crystal & symmetry & method & result & measured \\
\hline
UO$_2$Cl & P2$_1$/m, monoclinic & r2SCAN+rVV10 & density 7.71 g/cm³; cohesive energy 6.31 eV/atom & - \\
KAgReCl6 & P42/mmc & r²SCAN & volume 28.4 Å³ per atom & - \\
KYSe$_2$ & R$\bar{3}$m, rhombohedral & an optimally tuned hybrid (PBE-based, with a spin-orbit correction) & calculated excess of the least direct gap over the band gap, by the optimally tuned hybrid 0.99 eV & - \\
FeB-type manganese monoboride & - & GGA-PBE & net moment 0.92 μB per atom & saturation moment per atom 0.96 μB \\
Pd5In4 & P-3m1 & r²SCAN & energy of formation -0.53 eV per atom & - \\
BaTa$_2$O$_5$F$_2$ & I4/mmm, tetragonal & r2SCAN+rVV10 & net moment 0.00 μB per atom & - \\
YPtGa$_2$ & P6$_3$/mmc, hexagonal & r²SCAN & energy of formation -0.97 eV per atom & - \\
CaFe$_2$O$_4$ (calcium ferrite) & C222$_1$, orthorhombic & r2SCAN+U & volume 15.2 Å³ per atom & - \\